Compound; Space group; Case; Method; Remark; Formation energy E_f [eV]
W2SSe3; P3m1, no. 156; neutral vacancy on the Se sublattice (site 3 of 3), relative to the pure elements, supercell of 24 atoms; DFT-LDA; doubtful: it includes the strain energy of another functional's geometry; 3.15
NbWS4; P-6m2, no. 187; neutral vacancy on the Nb sublattice, relative to the pure elements, supercell of 24 atoms; PBE+D3(BJ); -; 5.77
TlI; I4/mmm; neutral I vacancy, under +1% of biaxial strain in the (001) plane, 32-atom cell, I-rich; SevenNet-0 (machine-learned potential); -; 1.42
CsCl-type MnHg; Pm-3m, no. 221; neutral vacancy on the Hg sublattice, 32-site supercell, μ_Mn at the Mn-rich limit; r2SCAN meta-GGA; doubtful: it includes the strain energy of another functional's geometry; 0.74
Ga2AlInO6; R3, no. 146; neutral Al antisite on the In site, relative to the pure elements, supercell of 40 atoms; PBE+D3; doubtful: it includes the strain energy of another functional's geometry; -3.81
Mo3ReTe8; Pmm2, no. 25; neutral vacancy on the Te sublattice (site 4 of 4), relative to the pure elements, supercell of 24 atoms; r2SCAN+rVV10; -; 2.98
Ta3WN4; P-6m2, no. 187; neutral Ta antisite on the W site, relative to the pure elements, supercell of 32 atoms; MS2; doubtful: it includes the strain energy of another functional's geometry; -2.72
InYSc2N4; Pmm2, no. 25; neutral vacancy on the N sublattice (site 2 of 4), relative to the pure elements, supercell of 32 atoms; DFT-LDA; doubtful: it includes the strain energy of another functional's geometry; 2.68
RuIr3O8; Cmmm; neutral O vacancy (site 2 of 3), 24-atom cell, from the pure elements; SCAN; doubtful: it includes the strain energy of another functional's geometry; 4.13
CaSeO4 (calcium selenate); P6222, no. 180; neutral vacancy on the Ca sublattice, relative to the pure elements, supercell of 36 atoms; DFT (PBEsol); doubtful; 11.58
Sn2SiGeO8; Immm, no. 71; neutral vacancy on the Sn sublattice, relative to the pure elements, supercell of 24 atoms; DFT (PBE); doubtful; 10.13
Cr2VO4; Fd-3m, no. 227; neutral vacancy on the vanadium sublattice, relative to the pure elements, supercell of 28 atoms; r2SCAN meta-GGA; doubtful: it includes the strain energy of another functional's geometry; 0.33
Ge5SiN8; Pm, no. 6; neutral vacancy on the Ge sublattice (site 4 of 5), relative to the pure elements, supercell of 28 atoms; PET-OMat-S (machine-learned potential); -; 8.79
Ti5CN4; R-3m, no. 166; neutral vacancy on the N sublattice (site 2 of 2), relative to the pure elements, supercell of 40 atoms; PET-MAD-S 1.6 (machine-learned potential); -; 2.69
SiGe; P63/mmc, no. 194; neutral vacancy on the Ge sublattice, 32-site supercell, μ_Ge at the Ge-rich limit; r2SCAN meta-GGA; doubtful: it includes the strain energy of another functional's geometry; 3.50
LiCdGa2; P2/m; neutral Li vacancy (site 2 of 2), 24-atom cell, from the pure elements; MACE-MPA-0 (machine-learned potential); -; 0.84
SnGa4Se7; Pc; neutral Ga vacancy (site 3 of 4), 24-atom cell, from the pure elements; SCAN; doubtful: it includes the strain energy of another functional's geometry; 3.02
Hf4SSe6Te; Pm, no. 6; neutral Te interstitial, relative to the pure elements, supercell of 24 atoms; DFT-LDA; doubtful: it includes the strain energy of another functional's geometry; 2.37
α-Ga2O3; R-3c; neutral O vacancy, 40-atom cell, Ga-rich; DFT (PBEsol); -; 1.58
Al2S3 (aluminum sulfide); R-3c, no. 167; neutral S interstitial, 30-site supercell, μ_S at the S-rich limit; SevenNet-l3i5 (machine-learned potential); -; 2.43
TiRu3O8; R-3, no. 148; neutral H interstitial, relative to the pure elements, supercell of 24 atoms; DFT (PBEsol); -; -0.84
KNiPS4; P42/mnm, no. 136; neutral vacancy on the P sublattice, relative to the pure elements, supercell of 28 atoms; DFT (PBEsol); -; 3.24
WAs2 (tungsten diarsenide); C2/m, no. 12; neutral vacancy on the As sublattice (8-fold site), 36-site supercell, μ_As at the As-rich limit; r2SCAN meta-GGA; doubtful: it includes the strain energy of another functional's geometry; 1.89
Hf5ZrC6; C2/m, no. 12; neutral vacancy on the Hf sublattice (site 1 of 3), relative to the pure elements, supercell of 24 atoms; optB88-vdW; doubtful: it includes the strain energy of another functional's geometry; 9.36
Na2Cd3S4; P-43m, no. 215; neutral vacancy on the Na sublattice (site 1 of 2), relative to the pure elements, supercell of 36 atoms; DFT (PBEsol); -; 2.21
Cd2TeS; P-4m2, no. 115; neutral Te interstitial, relative to the pure elements, supercell of 32 atoms; PET-OMAD-S (machine-learned potential); -; 1.41
Ga3AlN4; Cmm2; neutral Ga-on-Al antisite, under +1% of biaxial strain in the (110) plane, 32-atom cell, from the pure elements; MACE-MPA-0 (machine-learned potential); -; 1.88
ScAuGe; P63mc, no. 186; neutral vacancy on the Sc sublattice, relative to the pure elements, supercell of 36 atoms; rev-vdW-DF2; doubtful: it includes the strain energy of another functional's geometry; 2.45
C (carbon); R-3m, no. 166; neutral C vacancy (site 1 of 2), relative to the pure elements, supercell of 36 atoms; DFT-LDA; doubtful: it includes the strain energy of another functional's geometry; 8.31
β-silicon nitride; P63/m, no. 176; neutral vacancy on the N sublattice (site 2 of 2), 28-site supercell, μ_N at the N-rich limit; MACE-MPA-0 (machine-learned potential); -; 4.79
PbHfO3 (lead hafnate); Pbam, no. 55; neutral vacancy on the Hf sublattice, relative to the pure elements, supercell of 40 atoms; PET-OMat-S (machine-learned potential); -; 13.80
LiAgO; P-42m, no. 111; neutral vacancy on the Li sublattice, relative to the pure elements, supercell of 24 atoms; DFT (PBEsol); doubtful: it includes the strain energy of another functional's geometry; 3.11